compound & symmetry & case & functional & remark & anisotropic ¹⁹⁵Pt hyperfine coupling constant b (A∥ = a + 2b) [MHz] \\
\hline
ordered Hf$_{0.5}$Zr$_{0.5}$O$_{2}$ & Pc, monoclinic & Pt replacing Hf, polar orthorhombic phase, Hf and Zr in alternate (001) planes, charge -1, spin 1/2, about C1 symmetry, nucleus: Pt with 5 O at 2.02 to 2.20 Å, part of the defect and with the most spin & DD-PBE0 on HSE06 geometries & transition-metal guests' couplings missed their lab check; the orbital term is left out, and may be large & 233 \\